DFT results

Compound & Functional & r(Mo···N) of the scissile bond in the transition structure [angstrom] & Magnitude of the TS imaginary frequency with the slab atoms held fixed [1/cm] & Q$_{ads}$^TS (Bader, net) [e] & Zero-point energy contribution to the forward activation barrier [eV] \\
\hline
the reaction Mo((CH3)3CN)(NH3)* → Mo((CH3)3CN)* + NH3* on Mo/N-terminated β-Mo2N(001) & rev-vdW-DF2 & 2.67 & 175 & -0.26 & -0.06 \\
MoO(N(CH$_3$)$_2$)* decomposition to MoO* and N(CH$_3$)$_2$* over Mo(111) & rev-vdW-DF2 & 3.71 & 35 & -1.03 & -0.03 \\